hydroxylated α-cristobalite SiO₂(101) (single silanols, 4.9 OH/nm²), reaction O-H* + TiF4 → O-TiF3* + HF (first ligand exchange), computational cell spanning 1.63 nm^2 / r2SCAN+rVV10 / H-F distance at the transition state (a bond that the reaction forms) 1.40 Å / Ti-O distance at the transition state (a bond that the reaction forms) 2.01 Å / O-H distance at the transition state (a bond that the reaction breaks) 1.05 Å / Ti-F distance at the transition state (a bond that the reaction breaks) 1.91 Å / lower bound on the transition state's imaginary frequency 245 cm-1